First-principles data

Task: estimate the r2SCAN result for InGaSe2 (space group I222) (remark: doubtful: the gap is so narrow that the bands may be inverted).
Answer: average electron effective mass 0.42 m_0

Q: What does PBE give for TiRuO3 (space group R3c)?
A: The average electron effective mass is 0.97 m_0.

Task: estimate the PBEsol result for a 2D form of Ga4TeSe2S.
Answer: average electron effective mass 0.20 m_0

Q: What does PBEsol give for hexagonal YPO4 (space group P6222)?
A: The average electron effective mass is 0.64 m_0.

Task: estimate the PBEsol result for Ge2Si3 (space group C2/m) (+1.2% biaxial strain in the (001) plane) (remark: doubtful: the gap is so narrow that the bands may be inverted).
Answer: average electron effective mass 0.25 m_0

Q: What does LDA give for Bi6Se2Te7 (space group C2/m)?
A: The average electron effective mass is 0.11 m_0.

Task: estimate the PBEsol result for La3Al3N2O6 (space group Cm).
Answer: average electron effective mass 0.46 m_0

Q: What does LDA give for ScInN2 (space group R-3m)?
A: The average electron effective mass is 0.70 m_0.

Q: What does AM05 give for LaYAl2O6 (space group I-42m) ((001) biaxial strain, ε = -0.5%)?
A: The average electron effective mass is 0.60 m_0.

Task: estimate the GLLB-SC result for wurtzite AlAs (space group P63mc) (on the lattice of GaAs) (remark: doubtful).
Answer: average electron effective mass 0.33 m_0
In the lab, unstrained AlAs (F-43m) shows an electron mass of 0.71 m_e (low temperature).

Task: estimate the r2SCAN result for a 2D form of MoSTe (uniaxial strain of -1% parallel to the shortest primitive vector).
Answer: average electron effective mass 0.64 m_0

Task: estimate the PBEsol+D3 result for famatinite-type Ga3AlAs4.
Answer: average electron effective mass 0.05 m_0